Formula & Space group & System & Theory & Result \\
\hline
Cs$_3$RbCl$_4$ (cesium rubidium chloride) & Cmmm, #65 & - & HSE06@PBE & calculated bandgap energy 6.21 eV \\
HfZr$_3$O$_8$ (hafnium zirconium oxide) & Amm2, #38 & biaxial ε$_∥$ = +0.5%, (010) plane & HSE06@PBE & calculated E$_g$ (direct) 6.244 eV \\